1. Ru-Ni-Al compound RuNiAl3 (I4mm), neutral Al monovacancy (next to 2 Al, 4 Ni and 4 Ru), 25-atom cell: DFT (PBE) average displacement of first-nearest-neighbor atoms away from the defect site 0.004 Å, maximum host-atom displacement Δr_max 0.479 Å
2. HfTi2NbN4 (hafnium titanium niobium nitride) (P-1), neutral Hf antisite on the Ti site, 32-atom cell: DFT (r2SCAN) average displacement of first-nearest-neighbor atoms away from the defect site 0.029 Å, maximum host-atom displacement Δr_max 0.118 Å
3. HfZrCrN3 (hafnium zirconium chromium nitride) (P3m1), neutral Cr antisite on the Zr site, 24-atom cell: DFT (PBE) average displacement of first-nearest-neighbor atoms away from the defect site -0.071 Å, maximum host-atom displacement Δr_max 0.133 Å
4. InAs (indium arsenide), neutral In monovacancy, 32-atom cell: DFT (PBE) average displacement of first-nearest-neighbor atoms away from the defect site -0.302 Å, maximum host-atom displacement Δr_max 0.302 Å
5. Ge5SiN8 (Pm), neutral Ge vacancy (site 5 of 5), 28-atom cell: DFT (PBEsol) average displacement of first-nearest-neighbor atoms away from the defect site 0.003 Å, maximum host-atom displacement Δr_max 0.184 Å
6. Zr10Al6O (zirconium aluminum oxide) (P-31m), neutral Al monovacancy, 34-atom cell: DFT (PBE) average displacement of first-nearest-neighbor atoms away from the defect site -0.051 Å, maximum host-atom displacement Δr_max 0.274 Å
7. Hf2SSe2Te (P3m1), neutral Te antisite on the S site, under +1.2% of biaxial strain in the (0001) plane (on the ordered crystal's own axes), 24-atom cell: PBE+D3(BJ) average displacement of first-nearest-neighbor atoms away from the defect site 0.093 Å, maximum host-atom displacement Δr_max 0.107 Å
8. FeNiB2 (Amm2), neutral Fe vacancy, 24-atom cell: DFT (PBEsol) average displacement of first-nearest-neighbor atoms away from the defect site -0.001 Å, maximum host-atom displacement Δr_max 0.094 Å
9. MgZn3S4 (P3m1), neutral S vacancy (site 1 of 4), 32-atom cell: DFT (PBE) average displacement of first-nearest-neighbor atoms away from the defect site -0.173 Å, maximum host-atom displacement Δr_max 0.881 Å
10. Ga3AlSb4 (gallium aluminum antimonide) (Pmm2), neutral Ga monovacancy (site 2 of 2), 32-atom cell: DFT-LDA average displacement of first-nearest-neighbor atoms away from the defect site -0.369 Å, maximum host-atom displacement Δr_max 0.378 Å
11. NaCuSe (sodium copper selenide) (P4/nmm), neutral Na monovacancy, 24-atom cell: DFT (r2SCAN) average displacement of first-nearest-neighbor atoms away from the defect site -0.039 Å, maximum host-atom displacement Δr_max 0.102 Å
12. Al4SnO8 (C2/m), neutral Al vacancy (4-fold site), 26-atom cell: DFT (PBEsol) average displacement of first-nearest-neighbor atoms away from the defect site 0.186 Å, maximum host-atom displacement Δr_max 0.269 Å
13. BP (I-4m2), neutral P-on-B antisite, under +1.6% of biaxial strain in the (001) plane, 32-atom cell: DFT (PBE) average displacement of first-nearest-neighbor atoms away from the defect site 0.232 Å, maximum host-atom displacement Δr_max 0.233 Å
14. HfRu2IrO8 (hafnium ruthenium iridium oxide) (Pmmm), neutral O monovacancy (next to 3 Ru), 24-atom cell: DFT (PBE) average displacement of first-nearest-neighbor atoms away from the defect site 0.095 Å, maximum host-atom displacement Δr_max 0.207 Å
15. La-Al-Ru compound LaAlRu (Imma), neutral Ru monovacancy, under +2.25% of biaxial strain in the (001) plane (on the ordered crystal's own axes), 24-atom cell: DFT (PBE) average displacement of first-nearest-neighbor atoms away from the defect site 0.051 Å, maximum host-atom displacement Δr_max 0.215 Å
16. breithauptite (NiSb), neutral Ni monovacancy, 48-atom cell: DFT (PBE) average displacement of first-nearest-neighbor atoms away from the defect site -0.022 Å, maximum host-atom displacement Δr_max 0.066 Å
17. Ga3AlP3As (P3m1), neutral Ga vacancy (next to 3 As and 1 P), 32-atom cell: DFT (r2SCAN) average displacement of first-nearest-neighbor atoms away from the defect site -0.106 Å, maximum host-atom displacement Δr_max 0.164 Å
18. HfTi2ZrS8 (hafnium titanium zirconium sulfide) (P2/m), neutral Hf antisite on the Ti site (site 1 of 2), 24-atom cell: PBE+D3(BJ) average displacement of first-nearest-neighbor atoms away from the defect site 0.075 Å, maximum host-atom displacement Δr_max 0.078 Å
19. InGaN2 (indium gallium nitride) (I-42d), neutral Ga monovacancy, 32-atom cell: DFT (r2SCAN) average displacement of first-nearest-neighbor atoms away from the defect site 0.248 Å, maximum host-atom displacement Δr_max 0.248 Å
20. MgTiO3 (magnesium titanium oxide) (C2/m), neutral O monovacancy (5-fold site), 30-atom cell: DFT (r2SCAN) average displacement of first-nearest-neighbor atoms away from the defect site 0.059 Å, maximum host-atom displacement Δr_max 0.078 Å
21. TiZrS2Se2 (P-3m1), neutral S antisite on the Se site, 24-atom cell: PBE+D3(BJ) average displacement of first-nearest-neighbor atoms away from the defect site -0.039 Å, maximum host-atom displacement Δr_max 0.040 Å
22. ScAl3O6 (scandium aluminum oxide) (R3), neutral O monovacancy (site 1 of 2), 40-atom cell: DFT (PBEsol) average displacement of first-nearest-neighbor atoms away from the defect site -0.013 Å, maximum host-atom displacement Δr_max 0.061 Å
23. Al2AsPO8 (I-4), neutral Al vacancy, 24-atom cell: DFT (PBEsol) average displacement of first-nearest-neighbor atoms away from the defect site -0.040 Å, maximum host-atom displacement Δr_max 0.834 Å
24. wurtzite MgTe (P6_3mc), neutral Te monovacancy, 36-atom cell: DFT (r2SCAN) average displacement of first-nearest-neighbor atoms away from the defect site -0.352 Å, maximum host-atom displacement Δr_max 0.465 Å
25. Si4GeSn3 (P2), neutral Ge monovacancy, 32-atom cell: DFT (r2SCAN) average displacement of first-nearest-neighbor atoms away from the defect site -0.289 Å, maximum host-atom displacement Δr_max 0.625 Å
26. GaIn2As2Sb (Cm), neutral Sb antisite on the As site, 30-atom cell: DFT (PBE) average displacement of first-nearest-neighbor atoms away from the defect site 0.135 Å, maximum host-atom displacement Δr_max 0.143 Å
27. Zr3Se4Te2 (P3m1), neutral Se monovacancy (site 3 of 4), 36-atom cell: rVV10 average displacement of first-nearest-neighbor atoms away from the defect site 0.070 Å, maximum host-atom displacement Δr_max 0.071 Å
28. PbCdI4 (P3m1), neutral I vacancy (site 1 of 4), 24-atom cell: PBE+D3(BJ) average displacement of first-nearest-neighbor atoms away from the defect site -0.218 Å, maximum host-atom displacement Δr_max 0.291 Å
29. Mo2S2SeTe (P3m1), neutral Se vacancy, 24-atom cell: PBE+D3(BJ) average displacement of first-nearest-neighbor atoms away from the defect site -0.061 Å, maximum host-atom displacement Δr_max 0.081 Å
30. Ga5P2As2Sb (Cm), neutral As antisite on the Ga site (next to 4 P), 30-atom cell: DFT (PBEsol) average displacement of first-nearest-neighbor atoms away from the defect site 0.111 Å, maximum host-atom displacement Δr_max 0.174 Å
31. MgSnN2 (magnesium tin nitride) (R3m), neutral Mg antisite on the Sn site, 64-atom cell: DFT-LDA average displacement of first-nearest-neighbor atoms away from the defect site 0.005 Å, maximum host-atom displacement Δr_max 0.073 Å
32. Mo-Pt compound MoPt (P-6m2), neutral Mo monovacancy, under -1% of biaxial strain in the (0001) plane, 36-atom cell: DFT (PBEsol) average displacement of first-nearest-neighbor atoms away from the defect site -0.031 Å, maximum host-atom displacement Δr_max 0.057 Å